Q: What does r²SCAN+rVV10 give for a Cd_i center in mercury beryllium selenide (Hg3BeSe4) (I-42m)?
A: The change in total cell magnetisation on addition of one cadmium atom is 0.00 μ_B.

Task: estimate the r²SCAN+rVV10 result for a Cd_i center in Hg2CdTe2S (Cmc21).
Answer: change in total cell magnetisation on addition of one cadmium atom 0.00 μ_B

Q: What does r2SCAN give for a Cd_i center in Zr2BN (Cmcm)?
A: The change in total cell magnetisation on addition of one cadmium atom is 0.00 μ_B.